DFT results

| Crystal | Space group | Functional | Result |
|---|---|---|---|
| PuU3Rb4O12 | #12 | r2SCAN+U | E_form -3.08 eV/atom |
| InNi2FeN | #123 | DFT (r2SCAN) | Re(ε) at 633 nm 5.7; Im(ε) at 633 nm 14 |